First-principles data

Compound & Symmetry & System & Theory & Conduction band minimum below the vacuum level [eV] \\
\hline
Li$_{4}$C$_{2}$PN$_{3}$(110) surface & #38 & thickness t = 4.0 Å & PBE & 1.61 \\
SnPtSe4 & P2/c & sheet, 1 layer & rev-vdW-DF2 & 4.73 \\
zinc-blende SnGe(110) surface & - & film thickness: 4.4 Å, termination: H & PBE & 3.53 \\
PtS$_{2}$ (platinum disulphide) & #164 & free-standing 2D crystal, 2 layers thick & PBEsol & 4.60 \\